DFT results

CuAuO2 in R-3m, at 4 GPa | r²SCAN | net moment 0.41 μB/atom
Ni | SCAN | net moment 0.77 μB/atom; vs measured: saturation moment per atom = 0.616 μB (fcc, ground state, T = 0)
C14 Laves phase NbFe2 in P63/mmc, +2% biaxial strain in the (0001) plane, other dimensions held | PBE | net moment 0.89 μB/atom
BaZrNi10 in P6/mmm | PBEsol | net moment 0.26 μB/atom
CdI2-type FeI2, (0001) biaxial strain, ε = -4.5% | PBEsol | net moment 0.00 μB/atom
FeHI in #194 | r²SCAN (remark: not the ground state) | net moment 1.12 μB/atom
CoNiZnSn in #99, (001) biaxial strain, ε = -1.2% | SCAN | net moment 0.33 μB/atom
BaSrRu2O6 in #44, (001) biaxial strain, ε = -1% | LDA (remark: doubtful) | net moment 0.18 μB/atom
Na2CoNiO4 in P-3m1, -0.8% biaxial strain in the (0001) plane | PBEsol | net moment 0.13 μB/atom
MnGaAl3O7 in Cmme | r²SCAN | net moment 0.42 μB/atom
Co2Ir in I4/mmm, on the lattice of Co2Cu | r²SCAN | net moment 1.40 μB/atom
CuInO2 in #187, keeping the CuScO2 lattice | PBEsol | net moment 0.00 μB/atom
Fe2PtPdNi4 in #38, -0.5% uniaxial strain parallel to [001] | PBEsol | net moment 1.15 μB/atom
Fe6ZnSi in #10 | WC | net moment 1.64 μB/atom
La2FeAlO6 in #123 | r²SCAN (remark: doubtful) | net moment 0.25 μB/atom
KScNiF6 in Imma | PBE+U | net moment 0.00 μB/atom
TiBiSc2O6 in #146 | PBE | net moment 0.08 μB/atom
Ni3Ir in #25 | AM05 | net moment 0.50 μB/atom
MnS in #225 | PBEsol | net moment 1.85 μB/atom
Hf3V2CN4 in R3m | AM05 | net moment 0.03 μB/atom
RbKDy2S4 in #12, (001) biaxial strain, ε = -3% | PBE | net moment 1.25 μB/atom
MnAuSb in #216 | PBEsol (remark: not the ground state) | net moment 1.54 μB/atom
gamma′-Ni4N | revPBE | net moment 0.36 μB/atom
B2 HfCo in #221, under an applied pressure of 12 GPa | MS2 (remark: not the ground state; doubtful) | net moment 0.50 μB/atom